Within HSE06 hybrid DFT, the (100) Ba₂MgMoO₆ surface in #225 (top layer MgMoO₄, then O, from the bulk band edges) is found to have an electron affinity of 3.85 eV.